Calculated properties

HSE06 hybrid DFT run on monoclinic ZrO2 (space group P21/c), Pd on Zr's site finished: distance between Pd and its nearest neighbor O in the 0 charge state = 1.94 Å, Pd dopant offset from the lattice site at q = 0 = 0.30 Å, distance between Pd and its nearest neighbor O in the -1 charge state = 1.96 Å, Pd dopant offset from the lattice site at q = -1 = 0.30 Å, distance between Pd and its nearest neighbor O in the -2 charge state = 1.96 Å, Pd dopant offset from the lattice site at q = -2 = 0.80 Å